1. WTe2 in R3m, sheet, 3 layers: rVV10 nearest-neighbor distance averaged over all atoms 2.768 Å, separation of the outermost nuclei along the surface normal 17.98 Å, mean layer spacing 7.160 Å
2. zinc-blende GaBi, (110) surface plane, 6.8 Å thick layer: GGA-PBE nearest-neighbor distance averaged over all atoms 2.787 Å, extent of the slab's atomic coordinates along the surface normal 5.080 Å, smallest interatomic separation 2.784 Å